{"compound": "ordered MgHf₀.₅Zr₀.₅RhGa", "space_group": "P-4m2", "system": "P-4m2 order with 100% unlike pairs", "method": "DFT-HSE06", "density of states N(E) averaged over approximately E_F ± 0.4 eV [states/eV per atom]": 0.357}
{"compound": "Pd2Bi", "space_group": "Cmc21", "system": "on the lattice of Pd2Sb", "method": "DFT-PBEsol", "density of states N(E) averaged over approximately E_F ± 0.4 eV [states/eV per atom]": 0.308, "modulus of rigidity (Hill average) [GPa]": 40.97, "Young's modulus (Voigt–Reuss–Hill average) [GPa]": 114.6, "ν_H": 0.398, "longitudinal wave speed c_L in a polycrystal [km s⁻¹]": 4.215, "shear sound speed (polycrystalline) [km s⁻¹]": 1.734}
{"compound": "Hf₂Sn₃Te₁₀", "space_group": "P-3m1", "method": "rev-vdW-DF2", "density of states N(E) averaged over approximately E_F ± 0.4 eV [states/eV per atom]": 0.471}
{"compound": "LiNi5", "space_group": "R32", "system": "spins alternating (10-10) planes", "method": "DFT-PBEsol", "density of states N(E) averaged over approximately E_F ± 0.4 eV [states/eV per atom]": 1.942, "maximum atom-resolved spin moment [μB]": 0.139, "energy with respect to the ferromagnetically initialized state [meV per Ni atom]": 34.30}